DFT results

Hf3Cu4SiGe (space group P-6) by r²SCAN => density 10.86 g/cm³, mean distance to the nearest neighbour 2.483 Å, lattice constant a 6.294 Å, lattice constant c 3.968 Å, mean distance from Si to its 3 nearest neighbours 2.397 Å, mean distance from Ge to its 3 nearest neighbours 2.468 Å
Co5 Fe2 Ni1 Pd4 (space group Cm) by PBEsol => density 10.16 g/cm³, mean distance to the nearest neighbour 2.499 Å, lattice constant a 11.01 Å, lattice constant b 3.587 Å, lattice constant c 8.200 Å, β of the conventional cell 116.0 °